Simulation summary

With PET-OMAD-S+D3(BJ) (machine-learned potential), we obtain for In3GaTeSe3 (Cm) a formation energy of -0.38 eV/atom. Calculations on the cobalt nickel arsenide CoNiAs2 (P-3m1) with DFT-LDA (remark: doubtful: it includes the strain energy of another functional's geometry) yield a formation energy of -0.34 eV/atom. Calculations on MoAs2 (C2/m) with GGA-PBE (remark: doubtful: it includes the strain energy of another functional's geometry) yield a formation energy of -0.21 eV/atom. With PET-OMat-S (machine-learned potential), we obtain for CdHgSTe (R3m) a formation energy of -0.28 eV/atom. Calculations on the aluminum indium fluoride Al2InF9 (P-3m1) with PET-MAD-S 1.6 (machine-learned potential) yield a formation energy of -3.50 eV/atom. Calculations on the scandium indium aluminum nitride ScIn2AlN4 (Pmmm) with GGA-PBEsol yield a formation energy of -0.84 eV/atom. With WC, we obtain for Sc3B2Al3N8 (Pm) (remark: doubtful: it includes the strain energy of another functional's geometry) a formation energy of -1.21 eV/atom. Calculations on Ge4S2SeTe (Pm) with SevenNet-l3i5 (machine-learned potential) (remark: doubtful: it includes the strain energy of another functional's geometry) yield a formation energy of -0.17 eV/atom.